Calculated properties

- ScYB4 (space group Pmmm): LDA near-Fermi-level density of states (DOS, window half-width ≈ 0.4 eV) 0.322 states/eV per atom, YB2–ScB2 mixing energy (P6/mmm endmembers as reference) 30.60 meV/atom
- Y3PbS4 (space group Pm-3m): LDA near-Fermi-level density of states (DOS, window half-width ≈ 0.4 eV) 0.411 states/eV per atom, G_VRH 45.65 GPa, Young's modulus E in the Hill approximation 118.0 GPa, highest zone-center phonon frequency of the computed cell 268.9 cm-1, YS–PbS mixing energy (Fm-3m endmembers as reference) 105.2 meV/atom, polycrystalline Poisson's ratio ν (Hill average) 0.292
- AlB2-type titanium diboride (space group P6/mmm): LAK near-Fermi-level density of states (DOS, window half-width ≈ 0.4 eV) 0.131 states/eV per atom
- ordered Zn0.75Cd0.25O (space group Pm-3m): PBE (remark: doubtful) near-Fermi-level density of states (DOS, window half-width ≈ 0.4 eV) 0.033 states/eV per atom
- VTa (space group Pm-3m): PBE near-Fermi-level density of states (DOS, window half-width ≈ 0.4 eV) 1.573 states/eV per atom, mixing enthalpy (reference states: V and Ta, both in space group Im-3m) 20.68 meV/atom
- Ca3Li (space group Pm-3m): PBE near-Fermi-level density of states (DOS, window half-width ≈ 0.4 eV) 1.038 states/eV per atom
- Pd (space group Fm-3m): rSCAN (remark: doubtful: the average over energy may be far from the value at the Fermi level itself, and can even change the other way) near-Fermi-level density of states (DOS, window half-width ≈ 0.4 eV) 1.591 states/eV per atom
- Pb3Ag (space group Pm-3m): PBE near-Fermi-level density of states (DOS, window half-width ≈ 0.4 eV) 0.439 states/eV per atom, G_VRH 10.20 GPa, Young's modulus E in the Hill approximation 28.48 GPa, highest zone-center phonon frequency of the computed cell 77.92 cm-1, polycrystalline Poisson's ratio ν (Hill average) 0.396, speed of sound (longitudinal, polycrystalline) 2.351 km/s
- cubic titanium trialuminide: PBE near-Fermi-level density of states (DOS, window half-width ≈ 0.4 eV) 0.545 states/eV per atom
- platinum: optB88-vdW near-Fermi-level density of states (DOS, window half-width ≈ 0.4 eV) 1.478 states/eV per atom
- PbScSe2 (space group P4/mmm): PBEsol near-Fermi-level density of states (DOS, window half-width ≈ 0.4 eV) 0.607 states/eV per atom, highest zone-center phonon frequency of the computed cell 162.1 cm-1, ScSe–PbSe mixing energy (Fm-3m endmembers as reference) 211.5 meV/atom
- CuAl (space group P4/mmm): PBE near-Fermi-level density of states (DOS, window half-width ≈ 0.4 eV) 0.298 states/eV per atom
- titanium mononitride: PBE near-Fermi-level density of states (DOS, window half-width ≈ 0.4 eV) 0.421 states/eV per atom
- BiH3 (space group Pm-3m): PBEsol near-Fermi-level density of states (DOS, window half-width ≈ 0.4 eV) 0.091 states/eV per atom
- elemental silver: PBE near-Fermi-level density of states (DOS, window half-width ≈ 0.4 eV) 0.301 states/eV per atom
- RhAg (space group P4/mmm): rSCAN near-Fermi-level density of states (DOS, window half-width ≈ 0.4 eV) 1.009 states/eV per atom, spin polarization around the Fermi energy -48.27 %, largest atomic spin magnetic moment 0.864 Bohr magnetons
- V2TaB6 (space group R-3m): PBEsol near-Fermi-level density of states (DOS, window half-width ≈ 0.4 eV) 0.424 states/eV per atom, G_VRH 233.4 GPa, Young's modulus E in the Hill approximation 557.0 GPa, highest zone-center phonon frequency of the computed cell 929.5 cm-1, TaB2–VB2 mixing energy (P6/mmm endmembers as reference) 21.83 meV/atom, polycrystalline Poisson's ratio ν (Hill average) 0.193
- ordered Ba0.5Sr0.5 (space group Pm-3m): LDA near-Fermi-level density of states (DOS, window half-width ≈ 0.4 eV) 1.391 states/eV per atom, mixing enthalpy (reference states: Ba and Sr, both in space group Im-3m) 3.821 meV/atom
- β-lithium aluminide: BLYP near-Fermi-level density of states (DOS, window half-width ≈ 0.4 eV) 0.172 states/eV per atom
- ScMgB4 (space group Pmmm): PBEsol near-Fermi-level density of states (DOS, window half-width ≈ 0.4 eV) 0.205 states/eV per atom, G_VRH 165.7 GPa, Young's modulus E in the Hill approximation 379.0 GPa, highest zone-center phonon frequency of the computed cell 804.8 cm-1, MgB2–ScB2 mixing energy (P6/mmm endmembers as reference) -3.783 meV/atom, polycrystalline Poisson's ratio ν (Hill average) 0.143
- fcc barium metal: RPBE near-Fermi-level density of states (DOS, window half-width ≈ 0.4 eV) 1.263 states/eV per atom, ħω_p (directional average) 3.314 eV, direction-averaged resistivity scaling figure of merit (ρ_0λ) 20.46 10⁻¹⁶ Ω m², energy relative to bcc 148.6 meV/atom
- BeMg3 (space group P63/mmc): PBE near-Fermi-level density of states (DOS, window half-width ≈ 0.4 eV) 0.328 states/eV per atom
- Al6NbHf (space group Cmmm): PBEsol near-Fermi-level density of states (DOS, window half-width ≈ 0.4 eV) 0.273 states/eV per atom, HfAl3–NbAl3 mixing energy (I4/mmm endmembers as reference) 8.486 meV/atom
- D022 vanadium trialuminide: PW91 near-Fermi-level density of states (DOS, window half-width ≈ 0.4 eV) 0.268 states/eV per atom